DFT results

[transition-state theory on r²SCAN+rVV10 (no better than guessing on published processes)] bare Ir(111) versus amorphous SiO2 with 4.1 OH per nm², initial uptake of MoOCl4 with no inhibitor, precursor at 10 Pa (remark: this method missed its lab check on sticking probabilities; first steps on ideal surfaces, not a film's selectivity; one patch of a glass that a learned potential made; the slab has a lower form; this approach missed its lab check on selectivity; uptake on Ir(111) may be too high): decadic logarithm of the uptake rate ratio r(Ir(111))/r(SiO₂) at 250 °C = 1.2, decadic logarithm of the uptake rate ratio r(Ir(111))/r(SiO₂) at 400 °C = 1.8, decadic logarithm of the uptake rate ratio r(Ir(111))/r(SiO₂) at 550 °C = 2.3